According to rev-vdW-DF2, CoHCl(a) → CoCl(a) + H(a) on CoAl(110)-Al/Co (remark: the program warned about an electronic state) has a Co-H separation at the saddle point for the dissociating bond of 2.19 Å, a ν‡ (magnitude of the imaginary frequency, fixed slab) of 432 cm⁻¹, a net adsorbate charge at the transition state from Bader analysis of -0.69 e and an E_ZPE(TS) − E_ZPE(IS) of -0.05 eV.